Computed values

r²SCAN run on K2Tl3InBr6 (space group C2) finished: mean atomic volume = 36.8 Å^3/atom
HSE06 run on ScTa2Zn6 (space group P6/mmm) finished: computed band-gap energy = 0.00 eV
GLLB-SC run on Pb2CdI6 (space group P-31m), -2.25% biaxial strain in the (0001) plane, other dimensions held finished: computed minimum direct band gap = 3.751 eV
r2SCAN+rVV10 run on TaMoSe2Te2 (space group P3m1), +1.6% biaxial strain in the (0001) plane finished: density of states N(E) averaged over approximately E_F ± 0.2 eV = 0.484 states/eV per atom, energy relative to the unstrained structure = 6.747 meV per atom, average in-plane stress (σ_xx + σ_yy)/2 (tensile > 0) = 2.737 GPa